Q: What does GLLB-SC give for ordered AlAs0.5Sb0.5 (space group Pmn21, orthorhombic)?
A: The harmonic average of the effective mass of holes over crystal directions is 0.359 mₑ.

Task: estimate the RPBE result for Hf2ZrSnO8 (space group Pmm2, orthorhombic) (remark: doubtful).
Answer: harmonic average of the effective mass of holes over crystal directions 1.417 mₑ

Q: What does GGA-PBEsol give for 15R-zinc sulphide (space group R3m, rhombohedral) (-2.4% uniaxial strain along [11-20])?
A: The harmonic average of the effective mass of holes over crystal directions is 0.421 mₑ, the energy relative to the unstrained structure is 3.549 meV per atom and the σ (uniaxial, tension positive) is -2.351 GPa.
In the lab, unstrained ZnS (phase not stated) shows a hole mass of 0.58 m_e.

Q: What does GLLB-SC give for a two-dimensional (2D) nanosheet of BiSbSe3 (remark: doubtful)?
A: The harmonic average of the effective mass of holes over crystal directions is 0.570 mₑ.